Computed values

transition-state theory with Eckart tunneling on ωB97M-V//ωB97X-D3(BJ) gives the bimolecular gas-phase abstraction step CH3 + SiHCl3 → CH4 + SiCl3 a log10 of the reaction probability per collision (100 °C, high-pressure limit) of -6.5, a log10 of the reaction probability per collision (200 °C, high-pressure limit) of -5.9, a log10 of the reaction probability per collision (300 °C, high-pressure limit) of -5.4 and a log10 of the reaction probability per collision (400 °C, high-pressure limit) of -5.1.

transition-state theory on r2SCAN+rVV10 predicts that the reaction MoF6 → MoF4* + F* + F* on clean Mo(110) (1.12 nm² slab cell, gas phase at 10 Pa) (remark: this method missed its lab check on sticking probabilities; an upper limit; no saddle was found) has a log10 of the reaction probability per collision (250 °C) of 0.0.